First-principles data

| formula | symmetry | system | theory | remark | result |
|---|---|---|---|---|---|
| wurtzite Al0.75Sc0.25N containing 8.33 at.% gallium relative to total cations | - | (0001) film, +3% biaxial strain, one Al32Sc12Ga4N48 SQS, single-domain | r2SCAN meta-GGA | not checked against measurements | elastic tensor component C11 293 GPa; elastic tensor component C12 117 GPa; elastic tensor component C13 119 GPa; elastic tensor component C33 188 GPa; elastic tensor component C44 119 GPa |
| N on O's site in amorphous InGaZnO4 of low density (4.75 g/cm³) | - | at an O site originally bonded to Ga at 1.83 Å, In at 2.10 Å, In at 2.21 Å | HISS | a learned potential made the glass; not checked against measurements, and a related check on crystals missed; one site in one model | O vacancy filling energy relative to ½N2 (q = 0 empty, q = -1 filled, EF at the CBM, negative if exothermic) 0.21 eV; O vacancy filling energy relative to ½N2 (q = +2 empty, q = -1 filled, EF at the CBM, negative if exothermic) -1.73 eV |
| sapphire (alumina) | - | selenium-for-oxygen substitution, M_tot = 0 μ_B at q = +2, M_tot = 1 μ_B at q = +1 | HISS + one-dimensional multiphonon theory with HSE06 coupling | one charge is never the lowest (negative U); a lower electronic state was found; one vibration describes it poorly; such values missed their lab check badly, and real capture can be far faster | direct multiphonon hole capture cross-section at 300 K, charge state +1 1.8e-18 cm² |
| atomic N adsorbed on dried amorphous SiO2, with strained, exposed Si and 1.4 free OH per nm² | - | adsorbate density 0.69 nm^-2 | RPBE-D3//r2SCAN+rVV10 | the same calculation in r2SCAN+rVV10 missed its lab check; one small patch, and a learned potential made the glass; the surface is metastable, as it has a lower form; a bond of the surface opens | adsorption energy E_ads (negative = exothermic) -1.90 eV; adsorption energy per half N2 molecule consumed, free N2 as reference 3.16 eV |
| wurtzite gallium nitride | - | gallium vacancy neighboring interstitial hydrogen, M_tot = 1 μ_B at q = +1, M_tot = 2 μ_B at q = 0 | HISS | the spin is unsure; may be a broken-symmetry spin state; such values missed their lab check | ΔE_rel at q = +1, initial geometry q = 0 0.75 eV; Huang–Rhys S of the final charge state +1 after a vertical transition at the geometry of charge state 0 19; effective phonon energy at charge +1, +1/0 configuration coordinate 36 meV; ΔE_rel at q = 0, initial geometry q = +1 0.72 eV; Huang–Rhys S of the final charge state 0 after a vertical transition at the geometry of charge state +1 18; effective phonon energy at charge 0, +1/0 configuration coordinate 36 meV |
| elementary step Al(CH3)3* → Al(CH3)2* + CH3* on IrAl(110) with mixed Al/Ir termination | - | - | optB88-vdW//rev-vdW-DF2 | this method puts whole depositions too far uphill; a bond is so stretched that an adsorbate may be little more than its pieces | ΔE_rxn (species adsorbed separately) -0.17 eV |
| first transition state in the aqueous cleavage of the Si-F bond of Si(OSiH3)2(OH)-F (a cluster model of fluorinated SiO2) by water (helped by HF) | - | 3 further explicit waters, etchant at 1 mol/L, associative path; at this point: Si-O forms | ωB97M-V/SMD//B3LYP-D4 | - | Wiberg bond index of the Si–F bond to the leaving group 0.57; intrinsic atomic orbital partial charge on the central silicon atom 1.97 e; IAO partial charge of the leaving fluorine atom -0.61 e; Wiberg bond order of the Si–O bond being formed 0.20 |
| bare monoclinic HfO2(-111) | - | ligand transfer O* + SOCl2 → O-SOCl* + Cl*, which hands Cl to a top Hf atom (originally bonded to 6 O), 1.31 nm² cell | HSE06-D3(BJ)//r2SCAN+rVV10 | not checked against measurements; a higher saddle may lie on the way; the ligand ends on another atom; the saddle covers only a later part of the step; the saddle covers only part of the step | reverse barrier 2.06 eV |
| adsorbate-free In2O3(111) (bixbyite) | - | reaction InCl3(CO)2* + 3 H* (on O) → In vacancy holding 3 H + InCl3(CO)2(g) at a top In atom (originally bonded to 5 O), 1.78 nm² surface cell | r2SCAN+rVV10 | not checked against measurements; a state may be metastable | E_des of the etch product 2.49 eV |
| adsorbed MoOI2 on Mo(110) with preadsorbed O at 8.0 atoms/nm² | - | surface cell area 1.12 nm² | r2SCAN+rVV10//rev-vdW-DF2 | the same calculation in rev-vdW-DF2 missed its lab check on clean surfaces; the layer rearranges into a higher form than its reference, and a lower one may exist; an adsorbed state may be short-lived | ΔE_ads relative to the clean surface (positive = weaker adsorption) 1.77 eV |
| *SiH2Br2 → *SiH2Br + *Br on t-MoSi2(112) (tetragonal phase, Si-terminated) | - | - | harmonic transition-state theory on RPBE//rev-vdW-DF2 | - | log10 of the site-normalized backward rate constant in s⁻¹ at unit coverages, 300 °C -1.6; common logarithm of the reaction probability per molecule striking the surface from the gas at 300 °C -8.7 |
| (111) rs-MgO/rs-BeO SL | - | stacking: 4/2 cation planes, applied stress: none, space group: P1 | r2SCAN+rVV10 | not checked against measurements; the rock-salt cell is partly reconstructed; functionals give different space groups | O character of the VBM 0.98; fraction of O character at the bottom of the conduction band 0.53; fraction of Mg character at the bottom of the conduction band 0.38; fraction of Be character at the bottom of the conduction band 0.08 |
| gas-phase dissociative electron attachment e⁻ + AlCl2(SMe) → AlCl(SMe) + Cl⁻ | - | - | CCSD(T)//ωB97X-D3(BJ) | not checked against measurements | minimum energy thermochemically required for the reaction at 0 K 1.49 eV |
| •Si≡(Ge,O,Si) dangling bond near the interface of the HfO2/SiO2/Si0.5Ge0.5(001) stack with the Si0.5Ge0.5 strained to Si | - | 0.4 Å into the Si0.5Ge0.5 from interface 4, the lower (001) face of Si0.5Ge0.5 against SiO2, total charge +1, reaction: Si-H + H in a bond of the channel → bare Si + H2 | r2SCAN + transition-state theory with a kT/h prefactor | one path at one site in one model; the same calculation in HSE06 missed its lab check | order of magnitude, log10(k/s⁻¹), of the forward rate with zero-point vibrational energy correction at 125 °C -1.1; order of magnitude, log10(k/s⁻¹), of the forward rate with zero-point vibrational energy correction at 400 °C 4.9; log10(k_rev/s⁻¹) with zero-point energy correction at 125 °C 1.9; log10(k_rev/s⁻¹) with zero-point energy correction at 400 °C 6.6 |
| amorphous phase of In-Ga-Zn-O with 4:1:1 cation stoichiometry | - | O atom (bonded to 3 In and 1 Ga; 3.11 Å from the defect) at interstitial H (charge -1; as H on metal; nearest metals In at 1.9 Å, In at 2.2 Å, In at 2.5 Å, In at 2.6 Å and Zn at 3.2 Å) | LAK on r2SCAN geometries | such values missed their lab check; a learned potential made the glass; usually not the lowest form at this charge; includes a lasting rearrangement of the glass | ¹⁷O quadrupolar coupling constant C_Q -2.82 MHz |
| Cl_O in amorphous In-Ga oxide (In:Ga = 2:1) | - | averaged over sites, Fermi level at EC, chemical potentials from ½Cl2 and ½O2 | HSE06 (relaxed in HSE06) | a learned potential made the glass; not checked against measurements; some sites trap no further electrons; some of its traps are shallow in r2SCAN, and may ionise in a larger cell | formation energy in charge state -1 3.87 eV |
| bare Ru(0001) | - | ordered monolayer of the sulfonic acid C4H10O3S (R-SO3H → RSO3* + ½ H2, R = butyl), 4.54 molecules per nm², 2 per cell | BEEF-vdW on rev-vdW-DF2 geometries | this kind of calculation missed its lab check; such changes were mostly too negative | overlayer-induced change in work function ΔW -2.83 eV |
| CH2OH* → CHOH* + H* on Rh(111) | - | - | RPBE//rev-vdW-DF2 | - | forward activation barrier from the adsorbed reactant 0.48 eV |
| pristine C54-TiSi2(001) | - | HfCl4 adsorbed on a full inhibitor layer of butanal (bound by butanal → C4H7O* + H*; 3.8 per nm²), less one molecule per cell,, 1.57 nm² supercell | transition-state theory on optB88-vdW//r2SCAN+rVV10 | not checked against measurements; the inhibitors move aside, over an unknown barrier; the slab has a lower form; with estimated vibrations | Arrhenius Ea for molecular desorption at 250 °C 1.65 eV; log10 of the first-order rate constant for molecular desorption in s⁻¹ at 150 °C -2.0; log10 of the first-order rate constant for molecular desorption in s⁻¹ at 250 °C 1.8; log10 of the first-order rate constant for molecular desorption in s⁻¹ at 350 °C 4.3 |
| gallium vacancy in the vicinity of the interface between a pseudomorphic Al0.5Ga0.5N layer and GaN(0001) | - | 6.0 Å into the Al0.5Ga0.5N from interface 2, the N face, (000-1), of GaN against Al0.5Ga0.5N, at a site bonded to 4 N, Fermi level at the VBM of GaN, against α-Ga | HISS | one site in one model; the defect moves or rebonds away from this site; includes a wider rearrangement of the stack; not converged with the cell's size; a hybrid's energy for a metal is a doubtful reference; not checked against measurements | defect formation energy in charge state +4 5.59 eV |
| Si(100)-(2×1) with the dangling bond of every dimer atom saturated by one H | - | O atom (in H2O, which has no bond to the surface; bonded to 2 H; donating an H bond to O) of reacted H2O2 (split into O (on Si) and H2O (with no bond to the surface)), 0.85 nm⁻² coverage | r2SCAN ΔSCF on r2SCAN+rVV10 geometries | not checked against measurements; other products may be lower | O 1s core-level shift with respect to O bound to H and another O in gaseous H2O2 -3.17 eV; initial-state part of the O 1s shift (relative to O bonded to H and O in gaseous H2O2) -1.80 eV; final-state (screening) part of the O 1s shift (relative to O bonded to H and O in gaseous H2O2) -1.37 eV |
| aqueous conversion of [Hg(C5H7O2)(H2O)]⁺ (linear, singlet, ligand bound by 1 C) to [Hg(C5H7O2)(H2O)2]⁺ (T-shaped, singlet, ligand bound by 1 C) | - | balanced by liquid water; ligand, in any protonation state: acetylacetonate | ωB97M-V/SMD//B3LYP-D4 with no outer waters | not checked against measurements | standard free energy change ΔG° at 25 °C 5.6 kJ/mol |
| 4H-silicon carbide | - | magnesium-for-silicon substitution, Si_k site, net magnetic moment 3 μB when the charge is +1 and 2 μB when it is 0 | HSE06 hybrid DFT | - | charge-state transition level (0/+) referenced to the VBM 0.32 eV; charge-state transition level (0/+) under the CBM 2.82 eV |
| polar orthorhombic (Pca21) Hf0.5Zr0.5O2 with Ca on 3.12% of the cation sites and compensating vacancies on 1.56% of the O sites | - | (001) film at +1% biaxial strain, one quasi-random Zr16Hf15CaO63 cell, single domain, axis 1 the long one and 3 along the polarization as counted from fluorite | DFT-LDA | not checked against measurements | piezoelectric coefficient e33 -1.73 C m⁻²; piezoelectric coefficient e31 -1.33 C m⁻²; piezoelectric coefficient e32 -1.53 C m⁻²; piezoelectric coefficient e15 -0.23 C m⁻²; piezoelectric coefficient e24 0.64 C m⁻² |
| gas-phase electron-impact dissociative ionization SnOI + e⁻ → I⁺ + SnO + 2e⁻ | - | - | CCSD(T)//ωB97X-D3(BJ) | not checked against measurements | minimum energy thermochemically required for the reaction at 0 K 10.76 eV |
| gaseous RuI2(CO) | - | name: carbonyldiiodoruthenium | PBE0-D3(BJ)//ωB97X-D3(BJ) | not checked against measurements; probably a little low, as the bonds to iodine come out too short | electron affinity at the fixed neutral geometry 3.02 eV; vertical electron detachment energy of the anion 3.20 eV |
| gaseous InCl2(OEt)⁺ | - | doublet, cation of: dichloro(ethoxo)indium | ωB97X-D3(BJ) | the ion is at best metastable | In(center)–Cl(ligand) distance 2.231 Å; distance between the indium and oxygen atoms 2.200 Å; Cl–In–Cl valence angle 153 degrees; smallest angle subtended at indium by its chlorine and oxygen neighbours 103 degrees; maximum bond angle θ(Cl-In-O) 104 degrees |
| an adlayer of atomic F on Ni/Si-terminated NiSi(111) | - | 1.16 nm² cell | rev-vdW-DF2 | the surface itself rearranges; may be far too high, as forms that rebuild the surface were set aside | work function Φ at 13.8 nm⁻² 7.05 eV; average QTAIM (Bader) charge per adsorbate at 13.8 nm⁻² -0.83 e |
| amorphous indium-gallium oxide (1:1 In:Ga) | - | In atom (neighbours O at 2.14, 2.17, 2.18, 2.24, 2.27 and 2.37 Å; nearest metal Ga at 2.99 Å; 3.95 Å from the defect) at an O vacancy (charge +1; the missing O was bonded to 2 In and 1 Ga; nearest metals In at 2.1 Å, In at 2.3 Å, Ga at 3.3 Å, In at 3.4 Å and In at 3.6 Å) | HSE06 on r2SCAN geometries | a learned potential made the glass; it may ionize in a larger cell; this form is never the stable one in HSE06 | site-projected s spin magnetisation (PAW sphere) 0.004 electrons; p-orbital spin population in the atom's PAW sphere 0.000 electrons; d component of the site-projected spin magnetisation (PAW sphere) 0.000 electrons |
| PZT 50/50 | R3m | interstitial nitrogen | DD-RSH-CAM | a lower state may be missing; this method missed its lab check | charge-state transition level (0/3+) referenced to the VBM 1.88 eV; charge-state transition level (0/3+) under the CBM 2.51 eV; charge-state transition level (−/0) referenced to the VBM 2.13 eV; charge-state transition level (−/0) under the CBM 2.26 eV |
| gas-phase reaction Al(CH3CH(CH3)O)(CH3)2 + B(OH)(OSiH3)2 → Al(OB(OSiH3)2)(CH3)2 + CH3CH(CH3)OH | - | second reactant: a molecular model of boron's hydroxyl; surface modeled: silica | collision-limit rate theory on PW6B95-D3(BJ)//ωB97X-D3(BJ) | not checked against measurements; no saddle was found, and the real rate may be far lower; the pair has a much lower bound form, so the molecule may stay on the site instead; the new group bends back onto the metal, which a surface may not allow | log10 of an upper limit on the rate constant (cm³ molecule⁻¹ s⁻¹) at 100 °C in the high-pressure limit -9.6; log10 of an upper limit on the rate constant (cm³ molecule⁻¹ s⁻¹) at 200 °C in the high-pressure limit -9.5; log10 of an upper limit on the rate constant (cm³ molecule⁻¹ s⁻¹) at 300 °C in the high-pressure limit -9.5; log10 of an upper limit on the rate constant (cm³ molecule⁻¹ s⁻¹) at 400 °C in the high-pressure limit -9.5 |
| ferroelectric orthorhombic zirconia | - | calcium-for-zirconium substitution | DD-RSH-CAM | - | Ca–O nearest-neighbour bond length for charge 0 2.12 Å; off-center displacement of Ca (charge state 0) 0.23 Å; Ca–O nearest-neighbour bond length for charge -2 2.21 Å; off-center displacement of Ca (charge state -2) 0.06 Å |